{"formula": "glassy Si–N–H (35 at.% Si, 40 at.% N and 25 at.% H, 2.062 g/cc)", "xc": "r2SCAN with HSE06's shift", "remark": "a learned potential made the glass; this method failed a lab check: refractive index", "n (λ = 633 nm)": 1.838}
{"formula": "glassy Si0.54Na0.32Mg0.14O1.38", "xc": "r2SCAN+rVV10", "remark": "a learned potential made the glass", "material density [g/cm3]": 2.471, "Young's modulus (Y) [GPa]": 65.5, "average cation CN": 4.42, "mean bond length ⟨d⟩ [Å]": 1.967, "energy of formation [eV per atom]": -2.82}
{"formula": "amorphous Ge34As15Se51", "xc": "r2SCAN with HSE06's shift", "remark": "a learned potential made the glass; this method failed a lab check: Tauc gap, between like materials", "computed optical band gap Eg from the Tauc plot [eV]": 1.17}
{"formula": "glassy Zr0.46Hf0.31Ta0.23O2.115", "xc": "r2SCAN+rVV10", "remark": "a learned potential made the glass", "material density [g/cm3]": 7.357, "Young's modulus (Y) [GPa]": 131, "average cation CN": 6.40, "mean bond length ⟨d⟩ [Å]": 2.097, "energy of formation [eV per atom]": -3.52}
{"formula": "amorphous Si64Ge31P5 oxide", "xc": "DFT-r2SCAN", "remark": "a learned potential made the glass", "static dielectric constant": 4.55}
{"formula": "glassy HfSiZrOxNy (Hf:Si:Zr = 47:31:22, O:N = 67:33)", "xc": "r2SCAN+rVV10", "remark": "a learned potential made the glass", "material density [g/cm3]": 6.816, "Young's modulus (Y) [GPa]": 152, "average cation CN": 5.45, "mean bond length ⟨d⟩ [Å]": 2.036, "energy of formation [eV per atom]": -2.76}
{"formula": "amorphous Si63Mg37 oxynitride with 63% N", "xc": "r2SCAN with HSE06's shift", "remark": "a learned potential made the glass", "computed optical band gap Eg from the Tauc plot [eV]": 4.61, "n (λ = 633 nm)": 1.867}
{"formula": "glassy Sn0.57Zr0.24In0.11Ga0.08O1.905", "xc": "r2SCAN with HSE06's shift", "remark": "a learned potential made the glass", "computed optical band gap Eg from the Tauc plot [eV]": 3.11, "n (λ = 633 nm)": 2.094}
{"formula": "glassy Sn0.52Zn0.43In0.05O1.55", "xc": "r2SCAN with HSE06's shift", "remark": "a learned potential made the glass", "n (λ = 633 nm)": 2.072}
{"formula": "glassy Al0.57Si0.36Mg0.07O1.645", "xc": "r2SCAN+rVV10", "remark": "a learned potential made the glass", "material density [g/cm3]": 2.802, "Young's modulus (Y) [GPa]": 110, "average cation CN": 4.32, "mean bond length ⟨d⟩ [Å]": 1.761, "energy of formation [eV per atom]": -3.08}
{"formula": "amorphous As37In15Se48", "xc": "r2SCAN with HSE06's shift", "remark": "a learned potential made the glass; this method failed a lab check: Tauc gap, between like materials", "computed optical band gap Eg from the Tauc plot [eV]": 1.24}
{"formula": "amorphous Al83Ta17 oxide", "xc": "r2SCAN with HSE06's shift", "remark": "a learned potential made the glass", "computed optical band gap Eg from the Tauc plot [eV]": 4.91, "n (λ = 633 nm)": 1.780}